amorphous InGaZnO₄ generated with a cooling rate of 3 K/ps, O atom (neighbours Zn at 2.03 Å (which has 4 O), Ga at 2.04 Å (5 O), In at 2.13 Å (4 O), Ga at 2.30 Å (4 O); 2.44 Å from the defect) at an O vacancy (charge +1; the missing O was bonded to 1 Ga and 2 Zn; nearest metals Ga at 1.5 Å, Zn at 2.0 Å, Zn at 2.0 Å, Ga at 2.9 Å and Ga at 3.0 Å)
functional: LAK on r2SCAN geometries
remark: not checked against measurements; a learned potential made the glass; this form is never the stable one in HSE06
isotropic hyperfine interaction constant of the ¹⁷O nucleus: -80.0 MHz
principal ¹⁷O HFCC (smallest in magnitude): -69.0 MHz
¹⁷O hyperfine coupling Ayy (intermediate-magnitude principal value): -69.0 MHz
¹⁷O hyperfine tensor eigenvalue of greatest magnitude: -103 MHz